Crystal, Case, Functional, Remark, Result
"ZrO2, tetragonal, S.G. P42/nmc, cation sites 3.12% Y and 3.12% Ta", "unstressed, disorder represented by a single Zr30YTaO64 quasirandom cell", r2SCAN+rVV10, -, effective coordination number of Y 7.7; mean bond length of Y 2.297 Å; effective coordination number of Zr 6.7; mean bond length of Zr 2.155 Å; effective coordination number of Ta 4.4; mean bond length of Ta 1.938 Å
"P42/nmc tetragonal ZrO2, Y on 6.25% of cation sites, compensating O vacancies on 1.56% of O sites", "epitaxially strained to the (111) plane of the polar phase at +3% biaxial strain, in its own lowest-energy orientation, single Zr30Y2O63 SQS", r2SCAN+rVV10, "the tetragonal cell is distorted, and is tetragonal only on average", effective coordination number of Y 7.4; mean bond length of Y 2.330 Å; effective coordination number of Zr 6.3; mean bond length of Zr 2.144 Å; effective coordination number of O 3.2; mean bond length of O 2.153 Å